First-principles data

With GGA-PBEsol, we obtain for the Ag1 La1 O1 Se1(101) surface (No. 129) (slab thickness = 11.2 Å) a γ_surf of 0.79 J m⁻².

Calculations on a (100) slab of BeCd₃S₄ (beryllium cadmium sulfide) (No. 121) (slab thickness = 14.0 Å) with GGA-PBEsol yield a γ_surf of 1.10 J m⁻².

With PET-OMAD-S (machine-learned potential), we obtain for a (112̄0) slab of Pt₂Cu₃Al₂ intermetallic (No. 160) (slab thickness = 4.1 Å) a γ_surf of 1.78 J m⁻².

Calculations on the (11-20) surface of Ca2Cu2PAs (P-6m2) (4.1 Å film) with HSE06 (remark: doubtful: it includes the strain energy of another functional's geometry) yield a γ_surf of 0.99 J m⁻².

With GGA-PBEsol, we obtain for a (001) slab of LuNiAl₂ intermetallic (No. 63) (slab thickness = 6.8 Å) a γ_surf of 1.99 J m⁻².

Calculations on the (110) surface of Ti2Cr2C3 (C2/m) (11.3 Å film) with HSE12s (remark: doubtful: it includes the strain energy of another functional's geometry) yield a γ_surf of 2.94 J m⁻².

Calculations on the Ge1 Ni1 Pt5 Si2(100) surface (No. 119) (slab thickness = 3.9 Å) with GGA-PBEsol yield a γ_surf of 1.52 J m⁻².

Calculations on a (100) slab of SrNi₅P₂ (strontium nickel phosphide) (No. 71) (slab thickness = 9.1 Å) with r²SCAN yield a γ_surf of 1.30 J m⁻².

With LDA, we obtain for the Br2 H1 K1(100) surface (No. 140) (slab thickness = 10.9 Å) (remark: doubtful: it includes the strain energy of another functional's geometry) a γ_surf of 0.19 J m⁻².

Calculations on the Cu2 Hg1 S3 Se1 Si1(010) surface (No. 8) (slab thickness = 7.8 Å) with MS0 (remark: doubtful: it includes the strain energy of another functional's geometry) yield a γ_surf of 0.37 J m⁻².

Calculations on the (100) surface of Sc2Ru3In (Cmmm) (6.6 Å film) with PET-OMAD-S (machine-learned potential) yield a γ_surf of 1.98 J m⁻².

With rev-vdW-DF2, we obtain for the (100) surface of Mg2ZnN2 (C2/m) (18.5 Å film) (remark: doubtful: it includes the strain energy of another functional's geometry) a γ_surf of 1.26 J m⁻².

With GGA-PBEsol, we obtain for a (001) slab of CsAu₂F₇ (cesium gold fluoride) (No. 15) (slab thickness = 9.4 Å) a γ_surf of 0.07 J m⁻².

Calculations on the S3 Sb1 Y1(010) surface (No. 11) (slab thickness = 8.1 Å) with PET-OMAD-S (machine-learned potential) yield a γ_surf of 0.56 J m⁻².

Calculations on the Ge1 La3 S2(112̄0) surface (No. 164) (slab thickness = 8.5 Å) with SOGGA (remark: doubtful: it includes the strain energy of another functional's geometry) yield a γ_surf of 1.12 J m⁻².

Calculations on a (112̄0) slab of CoNi₂InSb (cobalt nickel indium antimonide) (No. 187) (slab thickness = 6.2 Å) with optB88-vdW yield a γ_surf of 1.33 J m⁻².